PBEsol on HSE06 geometries predicts that a substitutional Sc impurity at the Si site in 3C-SiC (3C polytype, charge 0, spin 1/2, about C3v symmetry, nucleus: Si with 4 C at 1.88 Å, 4.53 Å from the atom with the most spin, mean of 3 alike) (remark: the isotropic part lacks core polarization) has a ²⁹Si Fermi contact term of -2.13 MHz and a ²⁹Si dipolar hyperfine coupling T (A∥ = a_iso + 2T) of -1.51 MHz. DD-PBE0 on HSE06 geometries predicts that the O-Se pair (O_i–Se_Si) in Si-I (charge +1, spin 1/2, about Cs symmetry, nucleus: Si with 3 Si at 2.33 to 2.35 Å and 1 Se at 2.59 Å, with the most spin, mean of 2 alike) (remark: probably depends on the cell's size; the isotropic part lacks core polarization) has a ²⁹Si Fermi contact term of -43.9 MHz and a ²⁹Si dipolar hyperfine coupling T (A∥ = a_iso + 2T) of -16.6 MHz.